compound & symmetry & case & method & remark & result \\
\hline
reaction C2H4* → 2 CH2* on Si-terminated MnP-type RhSi(011) (axes b < a < c) & - & - & harmonic transition-state theory on r2SCAN+rVV10//rev-vdW-DF2 & the same calculation in rev-vdW-DF2 missed its lab check on barriers & log10 of the forward rate constant in s⁻¹ (200 °C) -5.4; log10 of the forward rate constant in s⁻¹ (300 °C) -2.1; log10 of the forward rate constant in s⁻¹ (400 °C) 0.2; log10 of the backward rate constant in s⁻¹ (300 °C, per site at unit coverages) 1.3; log10 of the reaction probability per collision from the gas (300 °C) -9.2 \\
Si–O bond cleavage in Si(OH)$_3$-OSiH$_3$ (a cluster model of SiO$_2$) by HF in aqueous solution & - & 1 M etchant, 3 more waters treated explicitly, associative channel & ωB97M-V/SMD//B3LYP-D4 & this method missed its lab check; in ωB97M-V/SMD it lies below a neighboring minimum, so is no barrier from that side & Gibbs energy of the second transition state relative to the separated reactants (H transfer, 25 °C) 40.1 kJ/mol; Gibbs energy of the third transition state relative to the separated reactants (Si-O breaks, 25 °C) 37.5 kJ/mol \\
zinc-blende indium(III) phosphide & - & Ga at the P position (Ga$_{\mathrm{P}}$), net magnetization 0 μB (q = +4), 1 μB (q = +3), metastable geometry for q = +3 & HSE06 & it has rearranged away from the named sites; one charge is never the lowest (negative U) & mass-weighted displacement ΔQ between the charge states (+4/+3) 5.14 amu^½ Å; largest displacement of an atom between the charge states (+4/+3) 0.42 Å \\
H-passivated Si(100)-2×1 with each dimer atom bonded to one H & - & inhibitor layer of acetic acid (bound by AcOH + H* → C2H3O2* + H2), in-plane cell area 1.18 nm² & rev-vdW-DF2//r2SCAN+rVV10 & r2SCAN+rVV10 missed its lab check on layers' densities and losses; this layer may not form & reaction energy per added molecule (from 0 to 0.8 per nm²) -0.71 eV; reaction energy per added molecule (from 0.8 to 1.7 per nm²) -0.76 eV; reaction energy per added molecule (from 1.7 to 2.5 per nm²) -0.74 eV; reaction energy per added molecule (from 2.5 to 3.4 per nm²) -0.81 eV; reaction energy per added molecule (from 3.4 to 4.2 per nm²) -0.68 eV; reaction energy per added molecule (from 4.2 to 5.1 per nm²) -0.73 eV \\
polar orthorhombic (Pca21) ZrO$_2$ with Sc on 6.25% of the cation sites and Mo on 3.12% of the cation sites & - & unstressed, disorder represented by a single Zr$_{29}$Sc$_2$MoO$_{64}$ quasirandom cell & PBEsol & not checked against measurements & Hill bulk modulus 193 GPa; Hill shear modulus 99 GPa \\
SiH2I2 adsorbed on a free monolayer of h-BN & - & coverage 0.74 per nm², intact & ωB97M-V//r2SCAN+rVV10 & not checked against measurements & adsorption energy (negative if bound) -0.49 eV \\
gas-phase reaction Ga(triaz)3 → Ga(triaz)2 + triaz & - & triaz: 1,3-diisopropyltriazenido & PBE0-D3(BJ) & - & shortest Ga-N distance to the leaving ligand in the reactant 2.073 Å; longest Ga-N distance to the leaving ligand in the reactant 2.079 Å; total Wiberg-Mayer bond order to the leaving ligand 0.96; Bader charge on the leaving ligand in the reactant -0.61 e; electronic dissociation energy to unrelaxed fragments 400 kJ/mol \\
amorphous InGaO_x (In/Ga = 1/1) & - & In atom (bonded to 5 O; 2.95 Å from the defect) at interstitial H (charge -1; as H on metal; nearest metals Ga at 1.6 Å, In at 1.9 Å, Ga at 2.7 Å, In at 2.9 Å and Ga at 3.0 Å) & r²SCAN & such values missed their lab check, which had only other elements; a learned potential made the glass; usually not the lowest form at this charge & quadrupole coupling C_Q of ¹¹⁵In -175 MHz; field-gradient asymmetry η 0.75 \\
an O vacancy near the interface of amorphous HfO2 on amorphous In3GaZn2O8 & - & 2.9 Å into the amorphous In3GaZn2O8 from interface 1, total charge 0, reaction: the O vacancy + H2 → 2 H on its cations & r2SCAN + harmonic transition-state theory & one path at one site in one model; the reactants have a lower arrangement; only H's modes are counted; no tunnelling; not checked against measurements & kinetic isotope effect on the forward rate, hydrogen over deuterium (at 125 °C) 4.2; kinetic isotope effect on the forward rate, hydrogen over deuterium (at 400 °C) 2.7 \\
amorphous In-Ga-Zn-O (In:Ga:Zn = 1:3:2) & - & O atom (neighbours Ga at 1.90 Å (which has 3 O), Ga at 2.14 Å (5 O), In at 2.20 Å (5 O), In at 2.21 Å (5 O); 2.29 Å from the defect) at an O vacancy (charge +1; the missing O was bonded to 1 In, 1 Ga and 2 Zn; nearest metals Ga at 1.6 Å, Zn at 1.9 Å, Zn at 2.3 Å, In at 2.7 Å and Ga at 3.5 Å) & HSE06 on r2SCAN geometries & not checked against measurements; a learned potential made the glass; this form is never the stable one in HSE06 & isotropic ¹⁷O hyperfine coupling -47.0 MHz; principal ¹⁷O hyperfine value (smallest in size) -36.9 MHz; principal ¹⁷O hyperfine value (middle in size) -37.2 MHz; principal ¹⁷O hyperfine value (largest in size) -66.9 MHz \\
CuAl$_2$ (copper dialuminide) & I4/mcm & interstitial P (P$_{\mathrm{i}}$) & r2SCAN + defect scattering theory & not checked against measurements & residual resistivity in the dilute limit (averaged over directions) 10.3 μΩ cm per at.%; residual resistivity in the dilute limit (along a) 10.1 μΩ cm per at.%; residual resistivity in the dilute limit (along c) 10.8 μΩ cm per at.% \\
amorphous In-Ga-Zn oxide (In:Ga:Zn = 4:2:3) & - & O atom (bonded to 2 In and 1 Zn; to 3 In and 1 Zn without the defect; 2.50 Å from the defect) at interstitial H (charge +1; as a hydroxyl; nearest metals Zn at 2.3 Å, Zn at 2.6 Å, Zn at 2.7 Å, In at 2.8 Å and In at 2.8 Å) & r²SCAN & such values missed their lab check; a learned potential made the glass & quadrupole coupling C_Q of ¹⁷O -1.88 MHz; field-gradient asymmetry η 0.84 \\
third intermediate in the aqueous cleavage of the Si-O bond of SiF3-OB(OH)2 (a cluster model of borosilicate glass) by HF2⁻ & - & 3 further explicit waters, etchant at 1 mol/L, associative path; at this point: adduct & ωB97M-V/SMD//B3LYP-D4 & - & Si-O Wiberg bond order (bond to the leaving group) 0.33; intrinsic atomic orbital charge on the central Si 2.00 e; intrinsic atomic orbital charge on the leaving O -0.71 e \\
Al (aluminium) & Fm-3m & Mn_Al-H_i pair, 108-site supercell, pair separation 1.73 Å, 3 common host neighbors, H coordinated by 3 Al & r²SCAN & - & shortest H-Al distance 1.85 Å \\
bond scission of adsorbed BH$_2$Cl that gives BHCl* and H* on molybdenum (321) & - & - & harmonic transition-state theory on r2SCAN+rVV10//rev-vdW-DF2 & the same calculation in rev-vdW-DF2 missed its lab check on barriers; further bonds break past the saddle & log10 of the forward rate constant in s⁻¹ (200 °C) 12.7; log10 of the forward rate constant in s⁻¹ (300 °C) 12.8; log10 of the forward rate constant in s⁻¹ (400 °C) 13.0; log10 of the backward rate constant in s⁻¹ (300 °C, per site at unit coverages) 8.3; log10 of the reaction probability per collision from the gas (300 °C) 0.0 \\
[TaF(OH)$_4$(H$_2$O)](aq) & - & singlet with an octahedral ligand arrangement & ωB97M-V/SMD//B3LYP-D4 with 12 explicit outer waters & - & total intrinsic atomic orbital charge on the outer waters 0.11 e \\
a single N adatom on Cu(111) & - & - & RPBE & not checked against measurements & adsorption energy from the free atom (negative if bound) -3.303 eV \\
a-Al$_2$O$_3$ with a surface OH coverage of 7.2 per nm² & - & reaction [C2H5S]* + MoCl5 → Cl* + [C2H5S]MoCl4 at a full inhibitor layer of ethanethiol (bound by EtSH + OH* → C2H5S* + H2O; 4.5 per nm²), less one molecule per cell,, in-plane cell area 1.11 nm² & HSE06-D3(BJ)//r2SCAN+rVV10 & not checked against measurements; from a constrained structure, not a true saddle; one patch of a glass that a learned potential made; the slab has a lower form & transition-state energy (relative to the separated reactants) -0.70 eV; activation barrier (from the adsorbed state) 0.87 eV \\
H$_2$S on NH$_2$/H-terminated GaN(10-10), one NH$_2$ per top Ga and one H per top N & - & undissociated, 1.01 molecules/nm² & rev-vdW-DF2//r2SCAN+rVV10 & not checked against measurements & adsorption energy (negative if bound) -0.35 eV \\
W$_5$Si$_3$ (pentatungsten trisilicide) & I4/mcm & antisite W on the Si sublattice (W$_{\mathrm{Si}}$), Si (4a) site & RPBE + dilute-defect thermodynamics & not checked against measurements & effective formation energy at low temperature (stoichiometric crystal) 1.29 eV \\
(0001) surface of β-Si$_3$N$_4$ bearing 6.0 NH$_2$ and 6.0 NH per square nanometer & - & band of the C-O stretch of CO bonded to Mo (the lower in wavenumber of 2 such; 4 modes per cell) at the reacting site after the step Mo(CO)6 → Mo(CO)5* + CO, 1.5 nm² per periodic cell & r2SCAN+rVV10 & the product may have lower forms & mean length of the stretching bonds 1.152 Å; Cartesian force constant between the bond's two atoms (along the bond) 99.2 eV/Å² \\
Y single atom + V_Se(top) in free-standing 1H-MoSe$_2$ monolayer & - & - & rev-vdW-DF2 on r2SCAN+rVV10 geometries & the same calculation in r2SCAN+rVV10 missed its lab check & binding energy (at its deepest site, against the free atom, positive if bound) 5.51 eV; energy relative to the free atom (at the transition state for passing through) -0.67 eV; energy relative to an adatom on the pristine sheet (at its deepest site) -3.47 eV; energy relative to an adatom on the pristine sheet (at the transition state for passing through) 1.37 eV \\
Ni$_2$Si (dinickel silicide) & Pnma & unsupported (001) film with a thickness of 0.7 nm, made, slab of 12 atomic planes cleaved to leave Ni 0.64 Å above the underlying Si plane on each face, conduction along [100] at 300 K & r²SCAN & not checked against measurements & ballistic conductance per width 6.06 G₀/nm; ballistic conductance per cross-sectional area 0.669 ×10¹⁵ S/m²; ratio to the bulk's ballistic conductance per area 0.984; ratio to the bulk's conductivity (at the same constant relaxation time) 0.931 \\
tetragonal (P42/nmc) HfO$_2$:Nb,N with Nb at a cation-site fraction of 6.25% and N at an anion-site fraction of 3.12% & - & unstressed, disorder represented by a single Hf$_{30}$Nb$_2$O$_{62}$N$_2$ quasirandom cell & r2SCAN+rVV10 & - & effective coordination number of N 2.5; mean bond length of N 2.011 Å \\